Calculated properties

crystal  case  theory  remark  position of the maximum in the electron ionisation cross-section [eV]
gaseous SiF3(dmp)  name: (3-dimethylaminopropyl)trifluorosilane  binary-encounter-Bethe (BEB) theory on G0W0 levels//ωB97X-D3(BJ)  not checked against measurements  87
gaseous PCl5  name: phosphorus pentachloride  binary-encounter-Bethe (BEB) theory on G0W0 levels//ωB97X-D3(BJ)  not checked against measurements  68